First-principles data

Q: What does GGA-PBE give for InGaN$_{2}$ (100) (Pmn2$_{1}$, #31) (film thickness 5.1 Å)?
A: The mean distance to the nearest neighbour is 1.958 Å, the distance between the film's outermost nuclei is 3.647 Å and the shortest distance between two atoms is 1.863 Å.

Q: What does GGA-PBE give for Cd$_{2}$ZnS$_{3}$ (100) (C2, #5) (film thickness 18.0 Å)?
A: The ionization potential is 6.02 eV.

In the lab, Bi2Te3 (R-3m) shows a band gap of 0.15 eV (300 K).
Task: estimate the LDA result for Bi2Te3 (R-3m).
Answer: calculated band gap 0.24 eV

Task: estimate the GGA-PBEsol result for HfTiN$_{2}$ (110) (P4/mmm, #123) (film thickness 6.6 Å).
Answer: work function 2.50 eV

Task: estimate the LAK result for SnGe$_{2}$S$_{3}$ (11$\bar{2}$0) (P3m1, #156) (film thickness 3.8 Å) (remark: doubtful: it includes the strain energy of another functional's geometry).
Answer: surface energy -0.12 J/m²

Task: estimate the GGA-PBE result for a substitutional vanadium impurity at the Ti site in anti-CdI2-type dititanium monoxide (P$\bar{3}$m1, #164) (dopant: V, 25%).
Answer: density of states within about 0.4 eV of the Fermi level 0.601 states/eV per atom

Task: estimate the GGA-PBEsol result for Mg$_{4}$CdS$_{5}$ (I$\bar{4}$m2, #119).
Answer: lowest optical phonon at the zone centre (negative if imaginary) 52.51 cm⁻¹, mean electronic relative permittivity 4.468, long-wavelength refractive index (mean over directions) 2.114 and birefringence (extraordinary less ordinary index) -0.012

Q: What does r²SCAN give for the (101) surface of CuAl2-type CrSb2 (I4/mcm) (6.5 Å film) (remark: doubtful: it includes the strain energy of another functional's geometry)?
A: The surface energy is 0.42 J/m².

Q: What does r²SCAN give for the In$_\text{Si}$ defect in LaAu$_{2}$Si$_{2}$ (I4/mmm, #139) (doped at 1 in 10, biaxially strained by -1% in the (001) plane) (remark: doubtful: it includes the strain energy of another functional's geometry)?
A: The substitution energy is 0.50 eV.

Task: estimate the PET-MAD-S 1.6 (machine-learned potential) result for In$_{2}$Ga$_{2}$PAs$_{3}$ (R3m, #160).
Answer: volume 25.0 Å³ per atom

Q: What does r²SCAN give for Zn$_{2}$Hg$_{2}$S$_{3}$Se (Pmm2, #25)?
A: The volume is 23.4 Å³ per atom.

Q: What does PET-OMat-S (machine-learned potential) give for the Cr$_\text{Fe}$ defect in L21 Co$_{2}$FeAl (substitution level 1/8)?
A: The substitution energy is 0.57 eV.

Q: What does PET-MAD-S 1.6 (machine-learned potential) give for TiTa2AlC2 (P3m1)?
A: The bulk modulus is 149 GPa.

Task: estimate the GGA-PBE result for MoOSe (001) (P2$_{1}$3, #198) (film thickness 5.6 Å) (remark: doubtful: the cells may differ in a second way, such as a distortion that only some of them made, so their differences needn't come from the stated change).
Answer: work function 4.87 eV

Q: What does PET-OMat-S (machine-learned potential) give for ZrTaC$_{2}$ (11$\bar{2}$0) (R$\bar{3}$m, #166) (film thickness 8.0 Å)?
A: The surface energy is 3.03 J/m².

Task: estimate the LDA result for RuCoNiCu (100) (I$\bar{4}$m2, #119) (film thickness 3.6 Å).
Answer: electron affinity 5.06 eV

Task: estimate the HSE06@PBE result for MgZnI$_{4}$ (P2/m, #10).
Answer: calculated band gap 2.88 eV

Task: estimate the PBE+D3(BJ) result for a sheet of Sn2S3Se (Pmc21) (1 layer) (remark: doubtful).
Answer: ionization potential 6.40 eV

Experimentally, bulk AlSb (F-43m) has a band gap of 1.63 eV (300 K).
Q: What does GGA-PBE give for zinc-blende aluminium antimonide (110) (film thickness 13.1 Å)?
A: The calculated band gap is 0.70 eV.

Q: What does PET-MAD-S 1.6 (machine-learned potential) give for alpha-zinc diphosphide (001) (film thickness 13.8 Å)?
A: The surface energy is 0.64 J/m².

Task: estimate the LDA result for an ultrathin sheet of WSSe (R3m, #160) (1 ML) (remark: doubtful).
Answer: ionization potential 6.02 eV

Q: What does GGA-PBEsol give for the (001) surface of Mg2AgSn2 (I41/amd) (10.5 Å film)?
A: The work function is 4.04 eV.

Task: estimate the GGA-PBE result for the (101) surface of BaCr2As2 (I4/mmm) (3.8 Å film) (remark: not the ground state).
Answer: density of states within about 0.2 eV of the Fermi level 0.290 states/eV per atom, spin polarisation near the Fermi level 72.57 % and largest spin moment on one atom 3.807 μB

Q: What does GGA-PBE give for the In$_\text{Sc}$[0] defect (site 2 of 3) in Sc$_{5}$InN$_{6}$ (P2/m, #10) (24-atom cell, chemical potentials of the pure elements)?
A: The formation energy is 4.80 eV.